DFT results

With WC, we obtain for HgMnSeTe in P-4m2 (remark: not the ground state; doubtful: it includes the strain energy of another functional's geometry) a formation energy of -0.1 eV/atom.

Calculations on Ni3Pt2Mo3Mn2 in No. 123 with AM05 (remark: doubtful: it includes the strain energy of another functional's geometry) yield a formation energy of -0.1 eV/atom.

Calculations on HfSi in Cmmm with r2SCAN+rVV10 yield a density of states within about 0.2 eV of the Fermi level of 0.424 states/eV per atom and a mean Fermi velocity of 5.426 10⁵ m/s.

With r2SCAN, we obtain for Cu5MgS5Se in No. 156 (-0.75% biaxial strain in the (0001) plane) a volume of 18 Å³/atom.